First-principles data

Crystal & System & Functional & Remark & Result \\
\hline
reaction Al(CH3CH(CH2)CH3)(acac)* → Al(acac)* + CH3CH(CH2)CH3* on Al/Cu-terminated θ-CuAl2(101) & acac: acetylacetonate & harmonic transition-state theory on rev-vdW-DF2 & this method missed its lab check on barriers & log10 of the forward rate constant in s⁻¹ at 200 °C 1.9; log10 of the forward rate constant in s⁻¹ at 300 °C 3.8; log10 of the forward rate constant in s⁻¹ at 400 °C 5.2; log10 of the site-normalized backward rate constant in s⁻¹ at unit coverages, 300 °C 8.9 \\
reaction Rh(acac)(cod)* → Rh(cod)* + acac* on Rh(211) precovered with 11.2 H per nm² & 1.78 nm² cell, acac: acetylacetonate, cod: 1,5-cyclooctadiene & harmonic transition-state theory on optB88-vdW//rev-vdW-DF2 & the same calculation in rev-vdW-DF2 missed its lab check on clean surfaces' barriers; only an estimate, as no saddle converged; may be too fast, as any rise to the separated fragments isn't counted & log10 of the forward rate constant in s⁻¹ at 200 °C 12.7; log10 of the forward rate constant in s⁻¹ at 300 °C 13.0; log10 of the forward rate constant in s⁻¹ at 400 °C 13.1 \\
AlH(CH3)2* → Al(CH3)2* + H* over Al-terminated Al3Ta(110) in the presence of 8.6 CH3 per nm² & A = 1.4 nm² & harmonic transition-state theory on rev-vdW-DF2 & this method missed its lab check on clean surfaces' barriers; an adsorbed state may be short-lived; the layer has a lower arrangement that the search missed; the layer rearranges into a higher form than its reference, and a lower one may exist & log10 of the forward rate constant in s⁻¹ at 200 °C -5.0; log10 of the forward rate constant in s⁻¹ at 300 °C -2.3; log10 of the forward rate constant in s⁻¹ at 400 °C -0.4 \\
the reaction Ru(acac)2(CO)2* + H* → Ru(acac)(CO)2* + Hacac* on Al-terminated RuAl(100) precovered with 11.2 H per nm² & 1.61 nm² cell, Hacac: acetylacetone (enol), acac: acetylacetonate & harmonic transition-state theory on rev-vdW-DF2 & this method missed its lab check on clean surfaces' barriers; the barrier may be too low, as DFT didn't follow the whole path; DFT didn't follow the whole path; may be too fast, as any rise to the separated fragments isn't counted & 200 °C forward rate constant per site at unit coverages, log10(k/s⁻¹) -9.8; 300 °C forward rate constant per site at unit coverages, log10(k/s⁻¹) -5.7; 400 °C forward rate constant per site at unit coverages, log10(k/s⁻¹) -2.8 \\